Calculated properties

HSE06 predicts that Tl4I3Cl (#8) (remark: doubtful: it includes the strain energy of another functional's geometry) has an energy of mixing from TlI and TlCl in the Cmcm structure of 11.13 meV/atom.